DFT results

We ran BLYP on Li2Mg in Cmcm and found that its atomic volume is 20.7 Å3/atom.
When Al1 Ga1 In2 O6 in No. 146 is calculated with r²SCAN (remark: doubtful), the reciprocal of the direction-averaged inverse hole effective mass is 1.892 m₀.
We ran GGA-PBEsol on Al1 B1 N2 in No. 31 and found that its computed energy band gap is 4.00 eV.
We ran PET-MAD-S 1.6 (machine-learned potential) on K4Se3S3 in P1 and found that its shear sound speed (polycrystalline) is 1.786 km s⁻¹ and its ΘD (elastic) is 191.3 K.
When Bi1 Sb1 Se2 Te1 in No. 12 is calculated with SevenNet-0+D3(BJ) (machine-learned potential), the formation energy per atom is -0.29 eV per atom.
When a 2D form of C in No. 166 (2 layers) is calculated with optB88-vdW, the cleavage energy Ecl is 0.49 J/m2.
We ran GGA-PBEsol on a (11-20)-oriented Cd1 Ge2 Li2 Sn1 surface in No. 160 (6.7 Å film) and found that its E_vac − EF is 4.22 eV.
When a (100)-oriented B1 Ge1 Li1 O4 surface in No. 82 (4.5 Å film) is calculated with r²SCAN, the EA is 4.64 eV.